DFT results

Task: estimate the rev-vdW-DF2 result for ScGe2SbTe5 in P3m1 (-2% biaxial strain in the (0001) plane).
Answer: V/N 28.4 A^3/atom